1. a-InGaZnO$_4$ (cooling rate 270 K/ps), O atom (bonded to 2 In, 1 Ga and 1 Zn at 1.89 to 2.28 Å), melt-quench model no. 5, without defects: LAK on r2SCAN geometries (remark: such values missed their lab check; a learned potential made the glass) oxygen-17 quadrupolar coupling C_Q -1.33 MHz